First-principles data

Nb5WMo6 in Immm / r²SCAN / Nb 4d orbital occupancy per atom: 4.2 / band center ε_4d − E<sub>F</sub> of occupied Nb states: -2.20 eV / W 5d orbital occupancy per atom: 4.8 / band center ε_5d − E<sub>F</sub> of occupied W states: -2.54 eV / Mo 4d orbital occupancy per atom: 5.2 / band center ε_4d − E<sub>F</sub> of occupied Mo states: -2.16 eV
BaY<sub>2</sub>Zn<sub>3</sub> in P4/mmm / r²SCAN / Ba 5p orbital occupancy per atom: 6.0 / band center ε_5p − E<sub>F</sub> of occupied Ba states: -14.14 eV / Y 4d orbital occupancy per atom: 2.6 / band center ε_4d − E<sub>F</sub> of occupied Y states: -1.64 eV / Zn 3d orbital occupancy per atom: 10 / band center ε_3d − E<sub>F</sub> of occupied Zn states: -7.19 eV
Y3TiPd12 in P4/mmm / r²SCAN / Y 4d orbital occupancy per atom: 2.0 / band center ε_4d − E<sub>F</sub> of occupied Y states: -2.80 eV / Ti 3d orbital occupancy per atom: 2.6 / band center ε_3d − E<sub>F</sub> of occupied Ti states: -2.50 eV / Pd 4d orbital occupancy per atom: 9.3 / band center ε_4d − E<sub>F</sub> of occupied Pd states: -2.72 eV
PuIr3B2 in P6/mmm / r²SCAN / Pu 6d orbital occupancy per atom: 2.4 / band center ε_6d − E<sub>F</sub> of occupied Pu states: -3.73 eV / Pu 5f orbital occupancy per atom: 5.4 / band center ε_5f − E<sub>F</sub> of occupied Pu states: -1.06 eV / Ir 5d orbital occupancy per atom: 7.8 / band center ε_5d − E<sub>F</sub> of occupied Ir states: -4.11 eV
vacancy-ordered double perovskite rubidium hexabromotellurate in Fm-3m / r²SCAN+rVV10 / Rb 4p orbital occupancy per atom: 6.0 / Rb 4p-band center vs. VBM (occupied states): -9.88 eV / Te 5s orbital occupancy per atom: 2.0 / Te 5s-band center vs. VBM (occupied states): -10.87 eV / Te 5p orbital occupancy per atom: 2.9 / Br 4p orbital occupancy per atom: 5.4
PdPt5 in P4/mmm / r²SCAN / Pd 4d orbital occupancy per atom: 9.2 / band center ε_4d − E<sub>F</sub> of occupied Pd states: -2.78 eV / Pt 5d orbital occupancy per atom: 8.9 / band center ε_5d − E<sub>F</sub> of occupied Pt states: -3.37 eV
ZnCo<sub>4</sub>Se<sub>8</sub> in F-43m / r²SCAN / Zn 3d orbital occupancy per atom: 10 / band center ε_3d − E<sub>F</sub> of occupied Zn states: -7.32 eV / Co 3d orbital occupancy per atom: 7.7 / band center ε_3d − E<sub>F</sub> of occupied Co states: -1.59 eV / Se 4p orbital occupancy per atom: 4.5 / band center ε_4p − E<sub>F</sub> of occupied Se states: -3.35 eV
Sr<sub>3</sub>CrSn<sub>2</sub>O<sub>9</sub> in C2/m / r²SCAN+U / Cr 3d orbital occupancy per atom: 3.9 / Cr 3d-band center vs. VBM (occupied states): -3.05 eV / Sn 5s orbital occupancy per atom: 0.6 / Sn 5s-band center vs. VBM (occupied states): -7.20 eV / Sn 5p orbital occupancy per atom: 0.9 / Sn 5p-band center vs. VBM (occupied states): -4.42 eV